{"formula": "Tl3VF7", "sg": "Cm, monoclinic", "xc": "r²SCAN", "net magnetic moment [μB per atom]": 0.1}
{"formula": "Fe4PtPdNi2", "sg": "Cmmm, orthorhombic", "xc": "r2SCAN+rVV10", "net magnetic moment [μB per atom]": 1.8}